DFT results

[PBEsol] tetragonal Al2 Ru1 Tc1 (#129): density = 7.72 g/cc, total density of states (TDOS) at E_F = 0.36 per eV per atom